formula; symmetry; theory; result
KRuRhAs2; I-4m2; r2SCAN; "absorption of a small sphere in water (400 to 700 nm) 15 μm²/μm³; absorption of a small sphere in water (700 to 1350 nm) 3.5 μm²/μm³"
Ce2PtSi2; C2/m; r2SCAN; magnetic moment 0.44 μB/atom